{"formula": "intermetallic Fe₇Al₃", "sg": "R3̄m, no. 166", "xc": "DFT (r2SCAN)", "net spin moment [μ_B/atom]": 1.7}
{"formula": "MnSn₂ (manganese distannide)", "sg": "I4/mcm, no. 140", "xc": "DFT (r2SCAN)", "net spin moment [μ_B/atom]": 0.0}
{"formula": "niobium molybdenum oxide (Nb₂MoO₈)", "sg": "P1, no. 1", "xc": "hybrid DFT (HSE06)", "net spin moment [μ_B/atom]": 0.0}
{"formula": "cadmium zinc telluride (Cd₄ZnTe₅)", "sg": "I4̄, no. 82", "xc": "r2SCAN+rVV10", "net spin moment [μ_B/atom]": 0.0}
{"formula": "chromium zirconium selenide (CrZrSe₄)", "sg": "P3m1, no. 156", "xc": "r2SCAN+rVV10", "remark": "the magnetic order is undecided", "net spin moment [μ_B/atom]": 0.0}
{"formula": "Ba5Pb3", "sg": "I4/mcm", "xc": "DFT (r2SCAN)", "net spin moment [μ_B/atom]": 0.0}
{"formula": "CdZn4Se4S", "sg": "Imm2", "xc": "r2SCAN+rVV10", "net spin moment [μ_B/atom]": 0.0}
{"formula": "lithium calcium germanide (LiCaGe₂)", "sg": "Pnma, no. 62", "xc": "DFT (r2SCAN)", "net spin moment [μ_B/atom]": 0.0}
{"formula": "BaAs2P", "sg": "C2/m", "xc": "r2SCAN+rVV10", "net spin moment [μ_B/atom]": 0.0}
{"formula": "scheelite-type zirconium germanate", "xc": "hybrid DFT (HSE06)", "net spin moment [μ_B/atom]": 0.0}
{"formula": "GeSi₂Tb₅", "sg": "I4/mcm, no. 140", "xc": "DFT (r2SCAN)", "remark": "4f moments left out; the magnetic order is undecided", "net spin moment [μ_B/atom]": 0.2}
{"formula": "As2TeSe2", "sg": "C2/m", "xc": "r2SCAN+rVV10", "net spin moment [μ_B/atom]": 0.0}
{"formula": "Co3Pt2", "sg": "Fdd2", "xc": "DFT (r2SCAN)", "net spin moment [μ_B/atom]": 1.4}
{"formula": "titanium indium nitride (Ti₂In₂N)", "sg": "P6₃/mmc, no. 194", "xc": "DFT (r2SCAN)", "net spin moment [μ_B/atom]": 0.0}
{"formula": "SrPd2Pb2", "sg": "P4/nmm", "xc": "DFT (r2SCAN)", "net spin moment [μ_B/atom]": 0.0}
{"formula": "titanium vanadium hydride (TiVH₄)", "sg": "R3̄m, no. 166", "xc": "DFT-PBEsol", "net spin moment [μ_B/atom]": 0.0}
{"formula": "alpha-Fe2O3", "sg": "R-3c", "xc": "r2SCAN+U", "net spin moment [μ_B/atom]": 0.0, "observed": "saturation moment per atom = 0.002 μB (α (hematite), in a saturating field, along perpendicular to [111], weak ferromagnetic moment of canted antiferromagnet)"}
{"formula": "WAl4", "sg": "Cm", "xc": "DFT (r2SCAN)", "net spin moment [μ_B/atom]": 0.0}
{"formula": "GeIn₄S₃", "sg": "I4/mmm, no. 139", "xc": "DFT (r2SCAN)", "net spin moment [μ_B/atom]": 0.0}
{"formula": "terbium nickel silicide (TbNiSi)", "sg": "Pnma, no. 62", "xc": "DFT (r2SCAN)", "remark": "4f moments left out", "net spin moment [μ_B/atom]": 0.0}
{"formula": "copper mercury telluride (CuHgTe₂)", "sg": "I4̄2d, no. 122", "xc": "DFT (r2SCAN)", "net spin moment [μ_B/atom]": 0.0}
{"formula": "lanthanum uranium oxide (La₆UO₁₂)", "sg": "R3̄, no. 148", "xc": "hybrid DFT (HSE06)", "net spin moment [μ_B/atom]": 0.0}
{"formula": "BiGeTe₃", "sg": "R3̄, no. 148", "xc": "r2SCAN+D4", "net spin moment [μ_B/atom]": 0.0}
{"formula": "HfCd", "sg": "P4/nmm", "xc": "r2SCAN+rVV10", "net spin moment [μ_B/atom]": 0.0}
{"formula": "thallium lead selenide (TlPbSe₂)", "sg": "Cmcm, no. 63", "xc": "r2SCAN+rVV10", "net spin moment [μ_B/atom]": 0.0}
{"formula": "strontium copper arsenide (SrCu₆As₄)", "sg": "P6̄m2, no. 187", "xc": "optB86b-vdW", "net spin moment [μ_B/atom]": 0.0}
{"formula": "TcCuAl2", "sg": "P4/mmm", "xc": "DFT (r2SCAN)", "net spin moment [μ_B/atom]": 0.0}
{"formula": "GeVF5", "sg": "C2/c", "xc": "r2SCAN+U", "remark": "the magnetic order is undecided", "net spin moment [μ_B/atom]": 0.3}
{"formula": "SeSn₄Te₃", "sg": "P2/c, no. 13", "xc": "r2SCAN+rVV10", "net spin moment [μ_B/atom]": 0.0}
{"formula": "titanium aluminum silicide (TiAl₂Si)", "sg": "I4/mmm, no. 139", "xc": "DFT (r2SCAN)", "net spin moment [μ_B/atom]": 0.0}
{"formula": "SSiY₂", "sg": "I4₁/amd, no. 141", "xc": "r2SCAN+rVV10", "net spin moment [μ_B/atom]": 0.0}
{"formula": "intermetallic Y₂Mg₂Ti", "sg": "I4/mmm, no. 139", "xc": "DFT-PBEsol", "remark": "the magnetic order is undecided", "net spin moment [μ_B/atom]": 0.0}